DFT results

PBE predicts that a TaNb2C3(001) slab (I4/mmm) (d_slab = 6.7 Å) has an E_vac − EF of 3.42 eV. r2SCAN predicts that a nickel monosilicide(010) slab (Pmmn) (d_slab = 11.4 Å) has an E_vac − EF of 5.00 eV. In experiments on NiSi (Pnma), the work function is 4.82 eV. PBE predicts that the (0001) surface of W3Mo (R-3m) (4.6 Å film) (remark: doubtful) has an E_vac − EF of 3.96 eV. LDA predicts that a 2D sheet of copper(II) selenide (Pmmn) (4 ML) has an E_vac − EF of 4.99 eV.